orthorhombic AuZn₂Ga₂ (space group Ccc2), -1.5% equibiaxial strain in (010) | PBE+D3 (remark: doubtful: the k-mesh, or the interpolation on it, may be too coarse) | DOS within ~0.2 eV of E_F 0.294 states/eV per atom
tetragonal AuZr₂ (space group I4/mmm), constrained to the CuZr₂ lattice | WC | DOS within ~0.2 eV of E_F 0.492 states/eV per atom
cubic TiMo (space group Pm3̄m) | LDA | DOS within ~0.2 eV of E_F 1.614 states/eV per atom | ⟨v_F⟩ 4.422 10⁵ m/s
rhombohedral ZrSSe (space group R3m) | PBE (remark: doubtful) | DOS within ~0.2 eV of E_F 0.148 states/eV per atom
trigonal RuRh (space group P3m1), constrained to the RuCo lattice | revPBE | DOS within ~0.2 eV of E_F 0.880 states/eV per atom
tetragonal TaNbCN (space group P4/mmm) | revPBE | DOS within ~0.2 eV of E_F 0.402 states/eV per atom | ⟨v_F⟩ 8.624 10⁵ m/s
tetragonal LiBi (space group P4/mmm), at 2 gigapascals | PBEsol (remark: doubtful) | DOS within ~0.2 eV of E_F 0.308 states/eV per atom
K6CTe (space group P-6m2), on the lattice of K6CSe | PBEsol (remark: doubtful) | DOS within ~0.2 eV of E_F 0.385 states/eV per atom
orthorhombic TaCrMo₂P₄ (space group Pmm2) | LDA | DOS within ~0.2 eV of E_F 0.492 states/eV per atom
LaB6 (space group Pm-3m) | LDA | DOS within ~0.2 eV of E_F 0.126 states/eV per atom | G_VRH 140.9 GPa | polycrystalline Young's modulus (Hill) 338.3 GPa | second-order elastic constant C11 506.4 GPa | second-order elastic constant C12 29.15 GPa | second-order elastic constant C44 97.61 GPa; vs measured: Young's modulus = 478 GPa (CaB6 type), C11 = 453 GPa, C12 = 18.2 GPa (single crystal, 300 K, sound velocity), C44 = 90.1 GPa (single crystal, 300 K, sound velocity)
monoclinic Ir₂Co₃Ni (space group C2/m), +2.4% uniaxial deformation along [001], cell otherwise fixed | PBE | DOS within ~0.2 eV of E_F 1.283 states/eV per atom | spin polarisation in the vicinity of the Fermi level -24.37 % | maximum spin magnetic moment on a single atom 1.711 μ_B
hexagonal WZrS₄ (space group P6̄m2), constrained to the WMoS₄ lattice | r2SCAN+rVV10 (remark: doubtful) | DOS within ~0.2 eV of E_F 0.122 states/eV per atom
hexagonal V₂SbTe (space group P6̄m2) | r²SCAN (remark: not the ground state) | DOS within ~0.2 eV of E_F 0.565 states/eV per atom | ⟨v_F⟩ 3.391 10⁵ m/s | spin polarisation in the vicinity of the Fermi level 43.94 % | maximum spin magnetic moment on a single atom 1.853 μ_B
Ni2Cu3 (space group C2/m), -1% uniaxial strain along [100] | LDA (remark: doubtful: the average over energy may be far from the value at the Fermi level itself, and can even change the other way) | DOS within ~0.2 eV of E_F 0.818 states/eV per atom
orthorhombic TaNBr (space group Cmmm), at 8 gigapascals | PBEsol | DOS within ~0.2 eV of E_F 0.383 states/eV per atom
Hg2SeTe (space group R-3m), at 0.5 GPa | PBE | DOS within ~0.2 eV of E_F 0.596 states/eV per atom | ⟨v_F⟩ 6.164 10⁵ m/s
MoMn3Ge4 (space group R3) | r²SCAN | DOS within ~0.2 eV of E_F 0.519 states/eV per atom | spin polarisation in the vicinity of the Fermi level 4.43 % | maximum spin magnetic moment on a single atom 2.898 μ_B
hexagonal Ta₂V₃C₅ (space group P6̄m2), constrained to the Ta₂Nb₃C₅ lattice | vdW-DF-cx | DOS within ~0.2 eV of E_F 0.762 states/eV per atom | spin polarisation in the vicinity of the Fermi level 1.56 % | maximum spin magnetic moment on a single atom 0.799 μ_B
MgCu3O4 (space group P-43m), at 8 GPa | PBEsol | DOS within ~0.2 eV of E_F 1.080 states/eV per atom | maximum spin magnetic moment on a single atom 0.000 μ_B
SrZrPd4Si4 (space group P4mm) | PBEsol | DOS within ~0.2 eV of E_F 0.533 states/eV per atom
rhombohedral Pd₃Zn (space group R3̄m), constrained to the Cu₃Zn lattice | PBEsol | DOS within ~0.2 eV of E_F 0.644 states/eV per atom | ⟨v_F⟩ 5.107 10⁵ m/s
ZrPt2NiSi4 (space group Pm), -1.2% uniaxial strain along [001] | PBEsol | DOS within ~0.2 eV of E_F 0.529 states/eV per atom | E_strain 0.614 meV per atom | tension-positive uniaxial stress -1.081 GPa
Na2CdGe (space group F-43m), on the lattice of Na2CdPb | PBEsol | DOS within ~0.2 eV of E_F 0.212 states/eV per atom | ⟨v_F⟩ 5.812 10⁵ m/s
PbGe9 (space group R3m) | GFN1-xTB (tight binding) | DOS within ~0.2 eV of E_F 0.083 states/eV per atom
rhombohedral PbTaCSn (space group R3m) | r2SCAN+rVV10 | DOS within ~0.2 eV of E_F 0.545 states/eV per atom
tetragonal Re₂ZnAl (space group P4/mmm) | SCAN | DOS within ~0.2 eV of E_F 0.838 states/eV per atom | ⟨v_F⟩ 5.633 10⁵ m/s
hexagonal Pd₆GeSi₂ (space group P6̄), +2% uniaxial strain parallel to [0001] | r²SCAN (remark: doubtful: the k-mesh, or the interpolation on it, may be too coarse) | DOS within ~0.2 eV of E_F 0.207 states/eV per atom
orthorhombic CoAgB₂ (space group Amm2) | PBEsol | DOS within ~0.2 eV of E_F 0.406 states/eV per atom | ⟨v_F⟩ 2.942 10⁵ m/s
rhombohedral Li₂MgMnPd₄ (space group R3̄m), (0001) biaxial strain, ε_∥ = -3.6%, ε_⊥ = 0 | PBEsol | DOS within ~0.2 eV of E_F 0.246 states/eV per atom | spin polarisation in the vicinity of the Fermi level -2.25 % | maximum spin magnetic moment on a single atom 3.715 μ_B | E_strain 33.80 meV per atom | mean in-plane stress (negative in compression) -11.56 GPa
tetragonal RuO₂ (space group P4₂/mnm), (001) biaxial strain, ε_∥ = +2.4%, ε_⊥ = 0 | r²SCAN | DOS within ~0.2 eV of E_F 0.548 states/eV per atom
orthorhombic Co₂RuNi (space group Cmmm) | revTPSS | DOS within ~0.2 eV of E_F 1.326 states/eV per atom | ⟨v_F⟩ 2.917 10⁵ m/s | spin polarisation in the vicinity of the Fermi level -27.45 % | maximum spin magnetic moment on a single atom 1.441 μ_B
hexagonal BaPd₅ (space group P6/mmm) | LDA | DOS within ~0.2 eV of E_F 0.894 states/eV per atom